Calculated properties

Compound; Symmetry; System; Theory; Remark; Result
gas-phase dissociative electron attachment e⁻ + Al(NEt2) → Al⁻ + NEt2; -; -; r²SCAN-D4//ωB97X-D3(BJ); not checked against measurements; thermochemical threshold at 0 K 2.89 eV
amorphous Al2O3 with 7.2 OH per nm²; -; "band of the bend of OH bonded to two Al (the highest in wavenumber of 6 such; one mode per cell), 1.1 nm² cell"; r²SCAN+rVV10; "not checked against measurements; one small patch, and a learned potential made the glass"; infrared intensity per cell for polarization perpendicular to the surface 24 km/mol
amorphous In-Zn oxide (In:Zn = 1:1); -; O atom (neighbours Zn at 1.97 Å (which has 4 O), In at 2.17 Å (6 O), In at 2.17 Å (6 O), In at 2.22 Å (5 O)), defect-free, quenched sample 3; r²SCAN ΔSCF; "not checked against measurements; a learned potential made the glass"; O 1s core-level shift (CLS) from the mean O binding energy in the pristine film -0.07 eV
bare Si(100), with buckled dimers (p(2×2)); -; "surface Si atom (bonded to 3 Si, and to Cl of the adsorbate; 0.3 Å below the adsorbate-free surface's top heavy atom) beside reacted SiHCl3 (split into Cl2HSi (on Si) and Cl (on Si)), coverage 0.85 per nm²"; HSE06 ΔSCF on r²SCAN+rVV10 geometries; "its lab check passed, but had no case like this; other products may be lower"; "BE(Si 2p3/2) relative to E_vac of the surface prior to adsorption (single-line experimental calibration) 105.18 eV; Si 2p3/2 relative binding energy (substrate line set to zero) 0.88 eV"
aqueous Si(CH3)-O at a corner of the cage Si4O6, whose other corners bear H; -; before any attack on the bond shown by the dash; B3LYP-D4/C-PCM; -; r(Si–O_leaving) 1.669 Å
HfO2; Pca21; He migration by the interstitial mechanism, path: the lowest for long-range travel along one line, charge 0; r²SCAN; not checked against measurements; activation energy for migration 1.44 eV
a-InGaZnO (In:Ga:Zn = 1:4:1); -; "O atom (bonded to 2 Ga and 2 Zn; 2.46 Å from the defect) at an O vacancy holding one H (charge -1; as H on metal; the missing O was bonded to 3 Ga; nearest metals Ga at 1.8 Å, Ga at 2.0 Å, Ga at 2.3 Å, In at 2.8 Å and Ga at 2.9 Å)"; r²SCAN; "not checked against measurements; a learned potential made the glass; metals trap two of the electrons, and in HSE06 such forms are almost never as stable as charge +1; includes a lasting rearrangement of the glass; without the cell's charged background, about 0.2 eV higher per unit of positive charge; with the core hole its sign may differ"; "initial-state O 1s core-level binding energy shift relative to the O average in the defect-free film 0.72 eV; initial-state ΔBE(O 1s) vs. the same atom without the defect 0.43 eV"
Pca2₁ HfO2 with Al on 6.25% and Ta on 6.25% of the cation sites; -; (001) film at 0% biaxial strain, one quasi-random Hf28Al2Ta2O64 cell; r²SCAN+rVV10; -; "effective coordination number of O 3.3; mean bond length at O sites 2.105 Å"
the gas-phase dissociation Nb(O)H2 → NbH2 + O; -; -; ωB97M-V//ωB97X-D3(BJ); not checked against measurements; bond dissociation energy at 0 K 7.65 eV
O2 molecule at an interstitial site in amorphous InGaZnO with an In:Ga:Zn ratio of 3:1:1; -; at a site beside a void where it rests at charge 0 as a triplet O2 molecule, with O bonded to no metal, and O bonded to no metal, Fermi level at the conduction band minimum, against O2 gas; HISS; "a learned potential made the glass; not checked against measurements, and a related check on crystals missed; without dispersion; one site in one model"; "E^f (q = 0) 0.32 eV; E^f (q = -1) -0.59 eV; E^f (q = -2) -0.88 eV"
SiOCH, modeled as methylated amorphous SiO2 with 2.8 Si-CH3 and 1.4 OH per nm²; -; "RuO4 adsorbed on a full inhibitor layer of HCOOH (bound by HCOOH + OH* → CHO2* + H2O; 1.4 per nm²), less one molecule per cell,, 1.45 nm² cell"; transition-state theory on optB88-vdW//r²SCAN+rVV10; "not checked against measurements; one patch of a glass that a learned potential made; the slab may have a lower form; with estimated vibrations"; "molecular desorption activation energy from the local Arrhenius slope at 250 °C 0.55 eV; log10 k_des (k_des in s⁻¹) for desorption of the intact molecule at 150 °C 8.9; log10 k_des (k_des in s⁻¹) for desorption of the intact molecule at 250 °C 10.1; log10 k_des (k_des in s⁻¹) for desorption of the intact molecule at 350 °C 11.0"
a-InGaZnO (In:Ga:Zn = 1:3:6); -; "O atom (neighbours Zn at 2.09 Å (which has 4 O), Ga at 2.12 Å (4 O), In at 2.16 Å (5 O), Zn at 2.32 Å (5 O); 2.39 Å from the defect) at an O vacancy (charge +1; the missing O was bonded to 2 Ga and 1 Zn; nearest metals Ga at 1.5 Å, Ga at 1.6 Å, Zn at 3.0 Å, Zn at 3.1 Å and Zn at 3.5 Å)"; LAK on r²SCAN geometries; "not checked against measurements; a learned potential made the glass; this form is never the stable one in HSE06"; "¹⁷O isotropic hyperfine coupling constant -103 MHz; ¹⁷O hyperfine coupling Axx (smallest-magnitude principal value) -88.0 MHz; oxygen-17 principal hyperfine parameter A of intermediate magnitude -89.0 MHz; principal ¹⁷O hyperfine coupling constant of largest magnitude -133 MHz"
CH3OH* dissociation into CH3* and OH* on F-precovered Mo(110) (7.1 F/nm²); -; 1.12 nm² cell; optB88-vdW//rev-vdW-DF2; "not checked against measurements; the layer rearranges into a higher form than its reference, and a lower one may exist"; reaction energy relative to isolated adsorbed species, without coadsorbate interactions -1.10 eV
the second intermediate in the aqueous cleavage of the Si-Si bond of Si(SiH3)2(OH)-SiH3 (a cluster model of silicon) by HF2⁻; -; "2 further explicit waters, etchant at 1 mol/L, associative path; at this point: with the bond broken and a new group on the center"; B3LYP-D4/C-PCM; -; "distance between the central Si and the leaving Si 4.097 Å; Si–F distance to the incoming group 1.649 Å; ∠(new bond, bond to LG) 164 degrees"
parallel bilayer of ZrS2 on H-MoTe2 in AbA BcA stacking; -; sites lettered from the bottom, anions in capitals, strained to a common lattice; HSE06-D3(BJ) on r²SCAN+rVV10 geometries; not checked against measurements; change in electrostatic potential from the bottom vacuum to the top vacuum -96.1 mV
CH3CH* dissociation to CH2CH* + H* on the TiN(100) surface exposing both N and Ti; -; -; rev-vdW-DF2; not checked against measurements; reaction energy relative to isolated adsorbed species, without coadsorbate interactions 0.55 eV
W on Ga's site with added H near the interface of amorphous Al2O3 on amorphous InGa3Zn2O8; -; 0.6 Å into the amorphous InGa3Zn2O8 from interface 1; HSE; one site in one model; net spin moment, q = +2 0.00 Bohr magnetons
the gas-phase dissociative electron attachment e⁻ + InH2Et → InHEt + H⁻; -; -; PBE0-D3(BJ)//ωB97X-D3(BJ); not checked against measurements; thermochemical threshold at 0 K 2.29 eV
the gas-phase ion-pair formation e⁻ + AsHMe → AsH⁻ + CH3⁺ + e⁻; -; -; PBE0-D3(BJ)//ωB97X-D3(BJ); not checked against measurements; thermochemical threshold at 0 K 11.47 eV
bromellite (beryllium oxide); -; O-site P, neutral, 1 unpaired electron, 1e20 defects/cm³, averaged over directions; HSE06 (partly with r²SCAN force constants) + T-matrix and Boltzmann transport; "the same calculation in r2SCAN missed its lab check; leaves out scattering by the defect's spin or reorientation; the change in the bonds probably reaches beyond the atoms calculated; from a small supercell, whose images affect the defect strongly"; "lattice contribution to the thermal conductivity at 200 K 198 W/(m·K); lattice contribution to the thermal conductivity at 400 K 125 W/(m·K); lattice contribution to the thermal conductivity at 600 K 93.3 W/(m·K)"
an extra Na atom in amorphous TeO2; -; charge +1, mean over cells; PBEsol on r²SCAN geometries; "not checked against measurements; a learned potential made the glass"; migration barrier over 10 Å from the lowest-energy site 1.21 eV
wurtzite-type ZnO with magnesium on 25% of the cation sites, segregated to every second (0001) plane; -; stress-free, Zn36Mg12O48 cell; GGA-PBEsol; not checked against measurements; "ε11^S (static, ⊥ c) 8.51; clamped static relative permittivity along the c axis 9.29"
monoclinic ZrO2; P21/c; Y on Zr's site, charge -1, atom: Zr with 7 O at 2.00 to 2.28 Å, 4.0 Å from the defect; r²SCAN ΔSCF; such values missed their lab check, which had only other elements; "Zr 3d core-electron binding energy shift (ΔCEBE) relative to the pristine lattice -0.27 eV; Zr 3d initial-state CLS vs. defect-free bulk -0.28 eV; final-state relaxation contribution to the Zr 3d BE shift from the perfect-lattice value 0.01 eV"
4H-silicon carbide; -; C-site B complexed with an O interstitial, 4H polytype, charge 0, spin 1/2, on the hexagonal site of C, about Cs symmetry, nucleus: O with 1 B at 1.40 Å and 2 Si at 1.63 to 1.85 Å, part of the defect, 1.4 Å from the atom with the most spin; r²SCAN on HSE06 geometries; "this charge is never the stable one; in a test radical the isotropic part was over 25% off the all-electron value"; "isotropic hyperfine parameter a for ¹⁷O -72.2 MHz; ¹⁷O anisotropic hfi parameter (A∥ − a)/2 -14.5 MHz"